| Crystal | Space group | Case | Theory | Remark | Result |
|---|---|---|---|---|---|
| HF adsorbed on AlN(0001), with OH on three in four of the top Al atoms and H2O on the rest | - | coverage 1.00 per nm², intact | r2SCAN+rVV10 | the slab has an unscreened polarization field; the surface is metastable, as it has a lower form; at best metastable, as a reacted form is lower in r2SCAN+rVV10 | adsorption-induced deformation energy of the surface 0.36 eV; adsorbate contribution to the deformation energy 0.46 eV; adsorbate-surface interaction energy E_int at the adsorbed geometry -1.76 eV; non-local dispersion part of the adsorption energy -0.08 eV; change in zero-point energy upon adsorption 0.05 eV; highest harmonic ν̃ of the adsorbate 1729 cm-1 |
| vapor-phase elimination of atomic H from AlH3(NH3) to give AlH2(NH3) | - | - | ωB97M-V//ωB97X-D3(BJ) | not checked against measurements | energy required to break the bond at T = 0 K 3.83 eV |
| atomic C adlayer on Al-terminated Al3Ta(110) | - | lateral cell area: 1.4 nm² | r2SCAN+rVV10//rev-vdW-DF2 | not checked against measurements; the surface itself rearranges; lies above a mixture of thinner and denser layers in rev-vdW-DF2 | adsorbate formation energy averaged over the layer, 2.2 nm⁻², with chemical potentials set by CH4(g) and H2(g) 2.79 eV; adsorbate formation energy averaged over the layer, 4.3 nm⁻², with chemical potentials set by CH4(g) and H2(g) 2.61 eV; adsorbate formation energy averaged over the layer, 6.5 nm⁻², with chemical potentials set by CH4(g) and H2(g) 2.44 eV; adsorbate formation energy averaged over the layer, 8.6 nm⁻², with chemical potentials set by CH4(g) and H2(g) 2.34 eV |
| pristine W(110) | - | reaction Hf(OtBu)4 → C16H35HfO4* + H* (by C-H scission; Hf(OtBu)4 = tetrakis(tert-butoxo)hafnium) at a full inhibitor layer of butanethiol (bound by BuSH → C4H9* + S* + ½ H2; 2.7 per nm²), less one molecule per cell,, slab cell with a surface area of 1.48 nm² | r2SCAN+rVV10 | not checked against measurements | transition-state level, with the zero of energy at the separated reactants -0.38 eV; E_a from the adsorbed state 0.87 eV; ΔE_TS = E_TS(with inhibitor) − E_TS(without inhibitor), best site on each surface 2.53 eV; energy change of reaction from isolated reactants to adsorbed products -1.66 eV |
| surface-hydroxylated m-HfO2(-111) (2.3 OH_t and 2.3 OH_br per nm²) | - | surface O atom (bonded to 2 H and Hf; donating an H bond to O; 0.2 Å above the adsorbate-free surface's top heavy atom) beside intact adsorbed W(CO)6, coverage = 0.76/nm2 | PBEsol ΔSCF on r2SCAN+rVV10 geometries | its lab check passed, but had no case like this; a bond of the surface opens | O 1s binding energy (referenced to the vacuum level of the adsorbate-free surface, calibrated to one measured line) 539.37 eV; O 1s CLS relative to the substrate component 4.02 eV |
| Al_Hf–V_O complex at the 180° (010) domain wall in orthorhombic Pca2_1 Hf0.5Zr0.5O2 | - | wall migration path with O inside its original cation tetrahedron, cation layers stacked alternately along c, same tetragonal pattern and aligned polar layers across the wall, defect (q = +1) on nonpolar parent sites (0, 0, 0) and (0.25, -0.25, -0.25), O site of coordination number 3, one defect for every 53 Å² of wall | r2SCAN on r2SCAN+rVV10 geometries | not checked against measurements | domain-wall motion barrier without the defect, for the same wall area 0.158 eV |
| the gas-phase dissociative ionization e⁻ + MgMe(OH) → MgMe + OH⁺ + 2 e⁻ | - | - | B2GP-PLYP-D3(BJ)//ωB97X-D3(BJ) | not checked against measurements | thermochemical onset at 0 K 17.65 eV |
| GaAs | F-43m | in tension along [210], other stresses relaxed | GGA-PBEsol | - | true stress at 25% tensile strain 11.8 GPa |
| symmetric Σ9 (221)[1-10] tilt boundary with Cu-for-Ru substitution in RuAl (CsCl prototype) | - | 1.25 at/nm² of solute | GGA-PBEsol | not checked against measurements | ΔE_seg, most stable site, referenced to the like site in bulk RuAl (negative for binding) -0.17 eV |
| gas-phase dissociative electron attachment e⁻ + ZnCl(OMe) → ZnCl + OCH3⁻ | - | - | PBE0-D3(BJ)//ωB97X-D3(BJ) | not checked against measurements | thermochemical onset at 0 K 1.88 eV |
| GaN (wurtzite), Y content 16.7% of cation sites | - | (0001) film, equibiaxial strain +1%, one SQS realization, cell contents Ga40Y8N48 | GGA-PBEsol | not checked against measurements | open-circuit longitudinal sound velocity along the c axis 6.85 km s⁻¹ |
| methylated a-SiO2 slab modeling SiOCH, bearing 2.8 Si-CH3 groups and 1.4 OH groups per nm² | - | reaction O-H* + IMe → O* and (IMe·H)* (IMe = 1,3-dimethylimidazol-2-ylidene), slab cell with a surface area of 1.45 nm² | ωB97M-V//r2SCAN+rVV10 with a CCSD(T) cluster correction | not checked against measurements; one patch of a glass that a learned potential made; the slab may have a lower form | energy change of reaction from isolated reactants to adsorbed products -1.33 eV |